First-principles data

Formula & Symmetry & Case & Method & Remark & Result \\
\hline
gas-phase abstraction Rh(EtCp)(CO)2 + OH → Rh(cyclo[C(CH2CH2)CHCHCHCH])(CO)2 + H2O & - & - & ωB97M-V//ωB97X-D3(BJ) & - & Eckart-barrier tunneling enhancement factor at the highest saddle point at 100 °C 1; Eckart-barrier tunneling enhancement factor at the highest saddle point at 200 °C 1; Eckart-barrier tunneling enhancement factor at the highest saddle point at 300 °C 1; Eckart-barrier tunneling enhancement factor at the highest saddle point at 400 °C 1 \\
reaction OH* → H* + O* on Al/Cu-terminated η2-CuAl(001) (axes b < c < a) & - & - & RPBE//rev-vdW-DF2 & - & transition-state energy relative to the adsorbed reactant 1.04 eV \\
wurtzite ZnO & - & pair made of a substitutional gallium impurity at the zinc site and the zinc vacancy, charge-state-specific ground-state geometry & HSEsol & not checked against measurements & lowest eigenvalue of the elastic dipole tensor in charge state 0 (positive for lattice expansion) 0.3 eV; median of the three elastic dipole tensor eigenvalues for the defect with charge 0 (positive when the crystal tends to expand) 0.8 eV; elastic dipole tensor, max. principal value (q = 0, > 0 for expansion) 1.5 eV \\
SiO2 on 4H-SiC(11-20) & - & C atom (bonded to 1 H at 1.10 Å and 3 Si at 1.85 to 1.88 Å; bonded to the added H; 2.2 Å into the 4H-SiC from the interface) at a Si vacancy with added 2 H (charge -2; 2.2 Å into the 4H-SiC from the interface) in a stack & HSE06 ΔSCF & atoms' shifts narrowly missed their lab check; one small model of the interface & C 1s core-level shift (CLS) referenced to the same atom in the defect-free cell -1.23 eV \\
MoP & P-6m2 & vacancy-assisted cadmium migration, Mo-substitutional, in a pair with V_Mo, rich limits at Δμi = 0 or zero vacancy formation energy, whichever is reached first, without other compounds & RPBE on r²SCAN geometries & the same calculation in r2SCAN missed its lab check; a structure wasn't relaxed in its final electronic state; a saddle isn't fully relaxed; diffusion in real samples may be far faster & diffusion activation energy at the equilibrium vacancy concentration under Mo-rich conditions 5.51 eV; diffusion activation energy at the equilibrium vacancy concentration under P-rich conditions 4.26 eV \\
3C-SiC & F-43m & substitutional iron impurity at the carbon site, charge state +3, 3 unpaired electrons, off-site Fe resembling a vacancy-interstitial pair, free-carrier scattering neglected, defect concentration 1 × 10²⁰ cm⁻³ & HSE06 (partly with r²SCAN force constants) + T-matrix and Boltzmann transport & the same calculation in r2SCAN missed its lab check on dopants that give free carriers; the defect's scattering is probably a little low; leaves out scattering by the defect's spin or reorientation; may not be converged in the phonon mesh; from a small supercell, whose images affect the defect strongly & suppression of the phonon thermal conductivity at 300 K 67 %; increase in thermal resistivity at 300 K 3.7 m K/kW \\
cassiterite (SnO2) & - & substitutional calcium impurity at the tin site, charge state -2 & r²SCAN + T-matrix & not checked against measurements; the defect's scattering is probably a little low; a charged defect's resonance can depend on the cell's size & lowest resonant phonon-scattering frequency, sharp or broad, from the scattering phase shifts 6.3 THz \\
TiO2 & P4_2/mnm & cleavage fracture on (111) planes, rutile-type, corrugated cut interlocking by 0.24 Å, O-terminated on both sides & PBEsol on rescaled r²SCAN geometries & not checked against measurements; may depend on the slab's thickness; this cut was chosen for its relaxed work, and a flat one may break fewer bonds & ideal work of separation W_sep to create two unrelaxed surfaces 5.80 J m⁻² \\
(101) face of α-cristobalite (SiO2) bearing 4.9 single silanols (≡Si–OH) per square nanometre & - & reaction O-H* + SiH3(NEt2) → O-SiH3* + HNEt2 (first ligand exchange), slab area 1.63 nm² per cell & HSE06-D3(BJ)//r²SCAN+rVV10 with a CCSD(T) cluster correction & r2SCAN+rVV10 missed its lab check on barriers & barrier height ΔE‡ referenced to the adsorbed reactant state 0.29 eV; TS energy relative to isolated reactants -0.52 eV; reverse barrier height measured from the adsorbed product state 0.90 eV; overall activation energy (maximum energy increase from any state to any later state, including desorption) 0.69 eV \\
SiH3(NiPr2) adsorbed on a free monolayer of h-BN & - & coverage 0.74 per nm², intact & r²SCAN+rVV10 & - & d_min(H_ads···B_surf), nonbonded 2.78 Å \\
HfO2 & Pca21 & Ta on Hf's site, charge -2, spin 1/2, about C1 symmetry, nucleus: Hf with 7 O at 2.04 to 2.24 Å, 3.38 Å from the atom with the most spin & PBEsol on HSE06 geometries & hardly checked against measurements for such a metal; this charge is never the stable one; the electron may be partly the host's own; the isotropic part lacks core polarization & ¹⁷⁷Hf Fermi contact hyperfine interaction 28.2 MHz; ¹⁷⁷Hf anisotropic hyperfine parameter b (A∥ = a + 2b) -0.73 MHz \\
elementary step Ir(acac)3(ads) → Ir(CH3C(O)CC(CH3)O)(acac)2(ads) + H(ads) on H-precovered Ir(211) (5.5 H/nm²) & - & 1.82 nm² cell, acac: acetylacetonate & optB88-vdW//rev-vdW-DF2 & the same calculation in rev-vdW-DF2 missed its lab check on clean surfaces' barriers; any barrier to entering the layer is left out & transition-state energy referenced to the vapour-phase reactant -0.97 eV \\